Simulation summary

Crystal; Theory; Remark; Static dielectric constant
amorphous Zr53Si39Ta8 oxide; DFT (r2SCAN); a learned potential made the glass; 13.0
zirconium barium hafnium oxide glass (Ba/(Zr+Ba+Hf) = 0.33, Hf/(Zr+Ba+Hf) = 0.15); DFT (r2SCAN); a learned potential made the glass; 18.0
tin gallium silicon oxide glass (Sn0.77Ga0.12Si0.11O1.94); DFT (r2SCAN); a learned potential made the glass; 13.3
aluminum magnesium silicon phosphorus oxide glass (Mg/(Al+Mg+Si+P) = 0.25, Si/(Al+Mg+Si+P) = 0.25, P/(Al+Mg+Si+P) = 0.23); DFT (r2SCAN); a learned potential made the glass; 6.11
tantalum barium titanium tungsten oxide glass (Ba/(Ta+Ba+Ti+W) = 0.19, Ti/(Ta+Ba+Ti+W) = 0.17, W/(Ta+Ba+Ti+W) = 0.12); DFT (r2SCAN); a learned potential made the glass; 16.5
hafnium aluminum tantalum oxide glass (Hf0.84Al0.09Ta0.07O1.99); DFT (r2SCAN); a learned potential made the glass; 19.0
tantalum lanthanum oxide glass (Ta0.87La0.13O2.37); DFT (r2SCAN); a learned potential made the glass; 18.4
amorphous Zn68In17Si15 oxide; DFT (r2SCAN); a learned potential made the glass; 11.9
zirconium silicon hafnium oxide glass (Zr0.57Si0.26Hf0.17O2); DFT (r2SCAN); a learned potential made the glass; 17.9
Si0.542C0.458:H glass (28 at.% H, mass density 1.916 g cm⁻³); DFT (r2SCAN); a learned potential made the glass; 6.85
silicon magnesium aluminum oxide glass (Si0.77Mg0.15Al0.08O1.81); DFT (r2SCAN); a learned potential made the glass; 4.81
SiCaMgON glass (30.9 at.% Si, 7.3 at.% Ca, 4.7 at.% Mg, 23.4 at.% O and 33.7 at.% N); DFT (r2SCAN); a learned potential made the glass; 9.10
Hf-Si-Zr-O glass (cation ratio Hf:Si:Zr = 78:17:5); DFT (r2SCAN); a learned potential made the glass; 16.2
HfMgON glass (24.2 at.% Hf, 16.1 at.% Mg, 50.1 at.% O and 9.6 at.% N); DFT (r2SCAN); a learned potential made the glass; 17.6
Si0.696C0.304:H glass (21 at.% H, mass density 2.424 g cm⁻³); DFT (r2SCAN); a learned potential made the glass; 11.2
zinc silicon germanium oxide glass (Si/(Zn+Si+Ge) = 0.3, Ge/(Zn+Si+Ge) = 0.2); DFT (r2SCAN); a learned potential made the glass; 8.98
indium aluminum zinc tin oxide glass (Al/(In+Al+Zn+Sn) = 0.21, Zn/(In+Al+Zn+Sn) = 0.16, Sn/(In+Al+Zn+Sn) = 0.1); DFT (r2SCAN); a learned potential made the glass; 15.7
amorphous Si66La24Al10 oxide; DFT (r2SCAN); a learned potential made the glass; 7.93
zirconium magnesium lanthanum oxide glass (Mg/(Zr+Mg+La) = 0.29, La/(Zr+Mg+La) = 0.14); DFT (r2SCAN); a learned potential made the glass; 21.1
SiBON glass (30 at.% Si, 8.5 at.% B, 39.4 at.% O and 22.2 at.% N); DFT (r2SCAN); a learned potential made the glass; 5.14
tin silicon gallium oxide glass (Si/(Sn+Si+Ga) = 0.26, Ga/(Sn+Si+Ga) = 0.08); DFT (r2SCAN); a learned potential made the glass; 11.5
IGZO glass (In:Ga:Zn = 76:14:10); DFT (r2SCAN); a learned potential made the glass; 15.3
amorphous Ti77Nb23 oxide; DFT (r2SCAN); a learned potential made the glass; 30.6
indium hafnium aluminum oxide glass (Hf/(In+Hf+Al) = 0.25, Al/(In+Hf+Al) = 0.18); DFT (r2SCAN); a learned potential made the glass; 14.7